Calculations on BaCu6O4 [Pnna] with r2SCAN+U yield a net moment of 0.00 μB per atom.
With r²SCAN, we obtain for Sc3ZrN4 [Cmmm] a net moment of 0.00 μB per atom.
With r²SCAN, we obtain for GeSi2N4 [P21/m] a net moment of 0.00 μB per atom.
Calculations on La3ZnTiS7 [P63] with r²SCAN (remark: the magnetic order is undecided) yield a net moment of 0.00 μB per atom.
Calculations on NaZrSb [P4/nmm] with r²SCAN yield a net moment of 0.00 μB per atom.
With r2SCAN+rVV10, we obtain for NaGaBiSb3 [Pnma] a net moment of 0.00 μB per atom.
Calculations on InSn3 [Pm-3m] with r2SCAN+rVV10 yield a net moment of 0.00 μB per atom.
Calculations on ordered WTe0.5S1.5 [Cm] with r2SCAN+rVV10 yield a net moment of 0.00 μB per atom.